Within PET-MAD (a learned potential), the Ru (10-15) grain boundary with C at interstitial site 1 is found to have an energy of segregation per defect of -1.36 eV, an interfacial energy of the grain boundary of 1.01 J m-2 and an excess volume ΔV/A of 0.351 Å.
Within PET-MAD (a learned potential), a Σ17(530) copper grain boundary with sulfur in interstice 1 and the host atoms at both the large-volume site and the small-volume site removed is found to have an energy of segregation per defect of -0.903 eV and an excess volume ΔV/A of 0.746 Å.
Within PET-MAD (a learned potential), a Σ9(221) boundary in copper with oxygen occupying interstice 1 in a simulation cell 2 times the base size is found to have an energy of segregation per defect of -0.929 eV and an excess volume ΔV/A of 0.387 Å.
Within PET-MAD (a learned potential), a Σ13(510) Mo grain boundary with S at interstitial site 1 and S substituted at the tight site is found to have an energy of segregation per defect of -2.13 eV and an excess volume ΔV/A of 1.01 Å.
Within r2SCAN meta-GGA, the Cu Σ19(331) GB with P substituting for Cu at the open site in the 2× supercell is found to have an energy of segregation per defect of -0.395 eV, an interfacial energy of the grain boundary of 0.689 J m-2, an excess volume ΔV/A of 0.671 Å and a specific resistance γ_R of 0.4511 fΩ m².
Within r2SCAN (relaxing), a Σ = 13 (134) boundary in molybdenum with an atom missing from the expanded site is found to have an energy of segregation per defect of -2.55 eV, an interfacial energy of the grain boundary of 2.30 J m-2, an excess volume ΔV/A of 0.251 Å and a specific resistance γ_R of 0.972 fΩ m².
Within PET-MAD (a learned potential), a (11-23) grain boundary in Ru, second form, with its roomy atom taken out and its tight atom taken out is found to have an energy of segregation per defect of -1.09 eV, an interfacial energy of the grain boundary of 3.16 J m-2 and an excess volume ΔV/A of 0.640 Å.
a Σ17(530) grain boundary in Cu with C in hole 2 and S for its tight atom was studied in PET-MAD (a learned potential), where its energy of segregation per defect equals -0.724 eV, its interfacial energy of the grain boundary equals 0.284 J m-2 and its excess volume ΔV/A equals 0.774 Å.
Within r2SCAN (relaxing), the Ru (10-11) grain boundary with O at interstitial site 1 is found to have an energy of segregation per defect of -1.17 eV, an interfacial energy of the grain boundary of -0.825 J m-2, an excess volume ΔV/A of 0.596 Å and a specific resistance γ_R of 0.8067 fΩ m².
the Σ7(123) copper bicrystal interface with carbon incorporated interstitially at site 2 was studied in r2SCAN (on a learned potential's structure, coarse mesh), where its energy of segregation per defect equals -0.673 eV and its interfacial energy of the grain boundary equals 0.537 J m-2.
Within PET-MAD (a learned potential), the W Σ5(310) grain boundary with O at interstitial site 1 is found to have an energy of segregation per defect of -3.73 eV, an interfacial energy of the grain boundary of -1.61 J m-2 and an excess volume ΔV/A of 0.573 Å.
a Σ5(310) grain boundary in Mo with C in hole 1 and C in hole 3 and O for its tight atom was studied in PET-MAD (a learned potential), where its energy of segregation per defect equals -1.90 eV and its excess volume ΔV/A equals 1.45 Å.